First-principles data

formula & case & theory & remark & result \\
\hline
bare tungsten(110) & inhibitor layer of 2,2,6,6-tetramethyl-3,5-heptanedione (enol) (bound by Hthd → C11H19O2* + ½ H2), simulation cell cross-section 1.48 nm² & r2SCAN+rVV10 & this method missed its lab check on layers' densities and losses; this form may be reached only by further steps & ΔE per molecule added, θ = 0 → 0.7 nm⁻² -3.69 eV; ΔE per molecule added, θ = 0.7 → 1.3 nm⁻² -3.73 eV; ΔE per molecule added, θ = 1.3 → 2 nm⁻² -0.76 eV \\
(0001) face of bare ruthenium & ordered monolayer of the carboxylic acid C13H26O2 (R-COOH → RCOO* + ½ H2, R = dodecyl) & optB88-vdW on rev-vdW-DF2 geometries & not checked against measurements; a small difference, which magnifies errors & reaction energy per additional molecule as coverage goes from 3.97 to 4.54 nm⁻² (negative if favourable) -3.5 eV; reaction energy per additional molecule as coverage goes from 4.54 to 5.29 nm⁻² (negative if favourable) -1.8 eV \\
bare molybdenum(110) & inhibitor layer of octylphosphonic acid (bound by OctPO3H2 → PC8H18O3* + ½ H2), simulation cell cross-section 1.54 nm² & rev-vdW-DF2//r2SCAN+rVV10 & r2SCAN+rVV10 missed its lab check on layers' densities and losses & ΔE per molecule added, θ = 0 → 0.7 nm⁻² -3.20 eV; ΔE per molecule added, θ = 0.7 → 1.3 nm⁻² -3.15 eV; ΔE per molecule added, θ = 1.3 → 2 nm⁻² -2.89 eV; ΔE per molecule added, θ = 2 → 2.6 nm⁻² -2.87 eV; ΔE per molecule added, θ = 2.6 → 3.3 nm⁻² -3.33 eV; ΔE per molecule added, θ = 3.3 → 3.9 nm⁻² -3.55 eV \\
bare rutile TiO2(110) & ordered monolayer of the thiol C18H38S (R-SH → RS* + H*, R = octadecyl, H* on a surface anion) & BEEF-vdW on rev-vdW-DF2 geometries & not checked against measurements; sensitive to the slab's thickness; a small difference, which magnifies errors; at one density or more, not every molecule is bonded to the surface; at one density or more, protons moved, so the layer isn't quite the equation's product & reaction energy per additional molecule as coverage goes from 3.49 to 5.23 nm⁻² (negative if favourable) -1.4 eV \\
a-Al2O3 (7.2 OH/nm²) & inhibitor layer of methanethiol (bound by MeSH + OH* → CH3S* + H2O), simulation cell cross-section 1.11 nm² & r2SCAN+rVV10 & this method missed its lab check on layers' densities and losses; one patch of a glass that a learned potential made; the slab has a lower form & ΔE per molecule added, θ = 0 → 0.9 nm⁻² 0.22 eV; ΔE per molecule added, θ = 0.9 → 1.8 nm⁻² 0.29 eV; ΔE per molecule added, θ = 1.8 → 2.7 nm⁻² 0.23 eV; ΔE per molecule added, θ = 2.7 → 3.6 nm⁻² 0.32 eV \\
Cu2O(100) surface bearing 5.6 bridging OH groups per nm², representing the native oxide of copper & inhibitor layer of ethanol (bound by EtOH + OH* → C2H5O* + H2O), simulation cell cross-section 1.43 nm² & optB88-vdW//r2SCAN+rVV10 & r2SCAN+rVV10 missed its lab check on layers' densities and losses & ΔE per molecule added, θ = 4.2 → 4.9 nm⁻² -0.22 eV; ΔE per molecule added, θ = 4.9 → 5.6 nm⁻² -0.25 eV \\
β-Si3N4(0001) with 6.0 OH and 6.0 NH per nm² & ordered monolayer of the silanetriol C12H12O3Si (O-H* + R-Si(OH)3 → O-Si(OH)2R* + H2O, R = biphenyl-4-yl) & optB88-vdW on rev-vdW-DF2 geometries & not checked against measurements; the silanes aren't cross-linked; a small difference, which magnifies errors & reaction energy per additional molecule as coverage goes from 2.00 to 4.00 nm⁻² (negative if favourable) -1.0 eV \\
clean monoclinic HfO2(-111) & ordered monolayer of the phosphonic acid C11H25O3P (R-PO(OH)2 → RPO3H* + H*, R = undecyl, H* on a surface anion) & BEEF-vdW on rev-vdW-DF2 geometries & not checked against measurements; a small difference, which magnifies errors; at one density or more, a proton has passed between the heads, so the equation gives their average form; at one density or more, protons moved, so the layer isn't quite the equation's product & reaction energy per additional molecule as coverage goes from 2.29 to 4.58 nm⁻² (negative if favourable) -1.4 eV \\